| compound | theory | remark | log10 of the solute diffusion coefficient in cm²/s |
|---|---|---|---|
| In solute in Ag under −0.5 GPa at T = 445 °C | PBEsol barriers and modes in the five-frequency model | positive pressure is hydrostatic tension | -13.77 |
| Sb solute in Au under −1 GPa at T = 115 °C | PBEsol barriers and modes in the five-frequency model | positive pressure is hydrostatic tension | -17.79 |
| Tl solute in Cu under −1.5 GPa at T = 230 °C | PBEsol barriers and modes in the five-frequency model | positive pressure is hydrostatic tension | -20.58 |
| Pb in Al at 145 °C | PBEsol barriers and modes in the five-frequency model | - | -13.87 |
| Al solute in Cu under −0.9 GPa at T = 600 °C | PBEsol barriers and modes in the five-frequency model | positive pressure is hydrostatic tension | -13.91 |